Computed values

## monoclinic ordered Sc0.125Al0.875N in No. 8, substitutional Ir impurity at the Al site, ordered alloy, Wyckoff position 2a, coordinated by 4 N at an average distance of 1.91 Å
r²SCAN with HSE06 band edges results
remark: spin-orbit coupling matters here, and is left out; less sure for a partly filled d or f shell; a charge may not be stable; an unsure finite-size correction; the host's gap may be too narrow
transition level (4−/3−) above E_v: 5.22 eV
transition level (4−/3−) below E_c: 0.13 eV

## rutile GeO2, substitutional Co impurity at the Ge site, total magnetization (μB): 0 for q = -1, 1 for q = -2, metastable minimum for q = -2
HISS results
remark: a lower electronic state was found; this method missed its lab check
double acceptor level (2−/−) above E_v: 4.05 eV
double acceptor level (2−/−) below E_c: 0.99 eV

## rutile TiO2 in P42/mnm, interstitial Mo
DD-RSH-CAM results
remark: a lower state may be missing; less sure for a partly filled d or f shell; the guest may have taken a host atom's site; this method missed its lab check
transition level (3+/5+) above E_v: 2.94 eV
transition level (3+/5+) below E_c: 1.18 eV

## α-Al2O3 in R-3c, Ni on Al's site, net spin 2 μB at charge -1 and 1 μB at charge -2
HSE06 results
double acceptor level (2−/−) above E_v: 7.07 eV
double acceptor level (2−/−) below E_c: 1.05 eV

## ordered Hf0.5Zr0.5O2 in No. 7, vacancy–La complex (V(O)–La(Hf)), atomically ordered alloy, global-minimum geometry for each charge state q
DD-r²SCAN results
remark: not checked against measurements
donor level (0/+) above E_v: 4.25 eV
dε(+1/0)/dP, referenced to the VBM: 3 meV/GPa
∂(E_CBM − ε(+1/0))/∂P: 11 meV/GPa

## MgAl2O4 spinel in Fd-3m, Pt on Mg's site
HSE06 results
remark: spin-orbit coupling matters here, and is left out; less sure for a partly filled d or f shell; the host's gap may be too narrow
triple donor level (2+/3+) above E_v: 0.66 eV
triple donor level (2+/3+) below E_c: 6.52 eV
double donor level (+/2+) above E_v: 0.94 eV
double donor level (+/2+) below E_c: 6.25 eV
donor level (0/+) above E_v: 2.90 eV
donor level (0/+) below E_c: 4.28 eV

## zircon (ZrSiO4), substitutional Cu impurity at the Si site
DD-RSH-CAM results
remark: less sure for a partly filled d or f shell; this method missed its lab check
triple acceptor level (3−/2−) above E_v: 7.28 eV
triple acceptor level (3−/2−) below E_c: 0.72 eV

## bixbyite In2O3 in Ia-3, interstitial H next to interstitial O, net spin 0 μB at charge +1 and 1 μB at charge 0, in a metastable form at charge +1
r2SCAN results
remark: one charge is never the lowest (negative U); this method missed its lab check
donor level (0/+) above E_v: 0.76 eV
donor level (0/+) below E_c: 0.91 eV

## cubic ordered Mg0.25Zn0.75Se in No. 215, interstitial Ti atom, chemically ordered alloy
r²SCAN with HSE06 band edges results
remark: a lower state may be missing; less sure for a partly filled d or f shell; a charge may not be stable; an unsure finite-size correction; the host's gap may be too narrow
transition level (3+/4+) above E_v: 0.26 eV
transition level (3+/4+) below E_c: 2.38 eV

## ferroelectric Ta2Bi2SrO9, substitutional Cr impurity at the Ta site
r²SCAN with HSE06 band edges results
remark: less sure for a partly filled d or f shell; the host's gap is unsure; this method missed its lab check
donor level (0/+) above E_v: 1.21 eV
donor level (0/+) below E_c: 2.55 eV

## GaN, H–Sn complex (H(i)–Sn(Ga)), total magnetization (μB): 1 for q = +1, 0 for q = 0, metastable minimum for q = +1
r2SCAN results
remark: one charge is never the lowest (negative U); this method missed its lab check
donor level (0/+) above E_v: 0.62 eV
donor level (0/+) below E_c: 1.74 eV

## wurtzite BeO, H–B complex (H(i)–B(Be)), lowest-energy configuration for each charge state
DD-r²SCAN results
remark: the pair may not be bound; not checked against measurements
transition level (0/2+) above E_v: 5.72 eV
dε(+2/0)/dP, referenced to the VBM: 3 meV/GPa
∂(E_CBM − ε(+2/0))/∂P: 48 meV/GPa